First-principles data

Sr3Hg2Tl in Cmmm, (010) surface
functional: RPBE
RPBE E_ads(NH3, molecular): -0.50 eV

GeSb2Ti4 in I4/mcm, No. 140, (110) facet
functional: RPBE
RPBE E_ads(NH3, molecular): -0.60 eV